Computed values

## clean Mo(110), full inhibitor layer of imidazole (bound by imidazole → C3H3N2* + ½ H2), 5.9 molecules per nm² in a 1.54 nm² surface cell
r²SCAN+rVV10 results
mean length of the C-Mo bonds to the surface: 2.32 Å
mean length of the N-Mo bonds to the surface: 2.27 Å
mean Bader charge of a molecule's largest adsorbed fragment: -0.87 e
change in the cell's dipole moment from the uninhibited surface (positive if its positive end points outward): 2.74 e Å